First-principles data

hexagonal Ta2NbN3 (space group P-6m2); LDA (remark: doubtful: it includes the strain energy of another functional's geometry); enthalpy of formation -1.56 eV per atom